DFT results

SG4 run on Ga₄Al₂As₃Sb₃ (space group P3m1) finished: elastic stiffness coefficient c44 = 28.96 GPa, VRH Poisson's ratio = 0.275, hardness (Vickers, empirical estimate) = 4.820 GPa, polycrystalline longitudinal elastic wave velocity v_l = 4.540 km/s, aggregate shear-wave velocity V_S = 2.530 km/s, Debye temperature from elastic wave velocities = 284.6 K
HSE12s run on ordered Sr₀.₅Ca₀.₅TiN₂ (space group P4mm) finished: calculated bandgap = 2.17 eV